{"compound": "cubic BN", "space_group": "F4̄3m", "system": "substitutional Ni on the B site", "method": "r2SCAN with HSE06 band edges", "remark": "a further charge may be stable; this method missed its lab check", "q_min (lowest stable charge state) [e]": -2}